Simulation summary

formula & space group & theory & result \\
\hline
Rb3ScBr6 & #14 & r2SCAN+rVV10 & G-modulus 8 GPa; elastic modulus 22 GPa \\
NbMoSe & #129 & r2SCAN+rVV10 & volumetric mass density 8.08 g/cm3; energy relative to competing phases 159 meV per atom; atomisation energy per atom 5.63 eV/atom; total DOS at the Fermi energy 0.67 per eV per atom \\
Mg2CuZn3 & #166 & r²SCAN & volumetric mass density 5.56 g/cm3; energy relative to competing phases -11 meV per atom; atomisation energy per atom 2.15 eV/atom; total DOS at the Fermi energy 0.22 per eV per atom \\
HgAu2SiTe4 & #81 & r2SCAN+rVV10 & bulk modulus K 29 GPa \\
BaY4AcO8 & #31 & r²SCAN & surface energy of the most stable facet and termination 0.58 J/m2; work function ϕ of the energetically favoured termination of the easiest-to-form crystal face 1.92 eV \\
CrTaMo2O10 & #11 & r2SCAN+U & energy relative to competing phases 62 meV per atom \\
ZrVZn4 & #123 & r²SCAN & volumetric mass density 7.24 g/cm3; energy relative to competing phases 134 meV per atom; atomisation energy per atom 2.84 eV/atom; total DOS at the Fermi energy 0.44 per eV per atom \\
AgCdBeBS4 & #82 & r2SCAN+rVV10 & computed band gap Eg 2.25 eV \\
TiAuAl & #194 & r²SCAN & E_form -0.56 eV/atom \\
ScMo2N4 & #194 & r²SCAN & volumetric mass density 6.92 g/cm3; atomisation energy per atom 5.78 eV/atom; total DOS at the Fermi energy 0.638 per eV per atom \\
Hf2Ti2Nb2CdB10O2 & P-6m2 & r²SCAN & E_form -1.26 eV/atom \\
LuAlO3 & #194 & HSE06 & computed lowest direct bandgap 5.68 eV; computed band gap including spin-orbit coupling 5.29 eV \\